formula & space group & system & functional & result \\
\hline
tetragonal ZnCdMg$_{2}$O$_{4}$ & P4/mmm & (001) plane strained biaxially by -3% & DFT (PBEsol) & average volume per atom 10.3 Å^3/atom \\
monoclinic Cd$_{3}$Zn$_{2}$Mg$_{3}$S$_{8}$ & Pm & - & DFT (r2SCAN) & average volume per atom 22.8 Å^3/atom \\
monoclinic Ge$_{2}$STe & Cm & - & DFT (PBEsol) & cell parameter a 7.129 Å; b 3.982 Å; lattice constant c 6.801 Å; theoretical density 5.557 g/cm³; ⟨d$_{NN}$⟩ 2.593 Å; lattice angle β of the conventional cell 109.3 ° \\
Ga2AlN3 & P3m1 & -2.4% uniaxial strain along [11-20] & DFT (LDA) & directional harmonic mean hole mass ⟨1/m$_{h}$*⟩⁻¹ 0.629 m_0; strain energy 6.353 meV atom⁻¹; axial stress under uniaxial loading (tensile positive) -7.891 GPa \\